Crystal	Space group	System	Method	Remark	Mean electron mass [electron masses]	observed
BeMg3S4	P-43m	-	DFT-HSE06	-	0.31	-
BrCd2Cl3O4Pb4	P1	-1.5% biaxial strain in the (010) plane	DFT-HSE06	-	0.45	-
Hg2RbScTe4	I222	+1.5% shear strain between [010] and [100]	DFT-HSE06	-	0.52	-
C2N4O4S3	C2/c	-	SCAN+rVV10	-	3.36	-
C8H32N4O16P4	I-4	-	HSE06+D3(BJ)	-	0.99	-
carborundum	P3m1	+2% biaxial strain in the (11-20) plane	revTPSS	-	0.34	unstrained SiC (alpha, wurtzite, P63mc): electron mass 0.6 m_e (300 K)
InN4Sc3	R3m	+3.6% biaxial strain in the (0001) plane, other dimensions held	DFT-PBEsol	-	0.28	-
rhombohedral bismuth iron oxide	R3c	+5.4% shear strain between [0001] and [11-20]	r2SCAN+rVV10	-	3.16	-
BaIn2O4	I4/mmm	on the lattice of SrIn2O4	r2SCAN+D3(BJ)	-	0.31	-
wurtzite BeO	P63mc	-3.6% uniaxial strain along [1-100], other dimensions held	r2SCAN+rVV10	-	0.61	-
Cs2Se5	C2/m	-	DFT-PBEsol	-	0.30	-
Al3GaInP7Y2	Cm	-	DFT-r2SCAN	doubtful	0.52	-
GaSiO3	P-31m	-	DFT-HSE06	-	0.40	-
Mg7Se6Te	R3m	-	WC	-	0.19	-
1T-hafnium(IV) sulfide	P-3m1	+2% uniaxial strain along [0001], other dimensions held	r2SCAN+D3(BJ)	-	0.61	-
MgO2Zn	P3m1	-1.5% uniaxial strain along [11-20]	DFT-r2SCAN	-	0.28	-